Crystal	System	Functional	Remark	Result
single silicon vacancy near the boundary between SiO2 and (001) Si0.5Ge0.5 epitaxially strained to Si	4.9 Å into the Si0.5Ge0.5 from interface 1, at a site bonded to 2 Ge + 2 Si	HISS	one site in one model; a nearby site is lower; a lower state of another sort isn't counted; the same calculation in HSE06 missed its lab check	transition level above valence band of Si0.5Ge0.5 (-1/-2) 0.81 eV
P on Si's site with added H near the interface of pseudomorphic Si0.5Ge0.5 on Si(001)	3.4 Å into the Si from interface 1	hybrid DFT (HSE06)	one site in one model; one charge is only metastable; the passivant doesn't stay bonded at the defect; this method missed its lab check	transition level above valence band of Si0.5Ge0.5 (+2/+1) -0.05 eV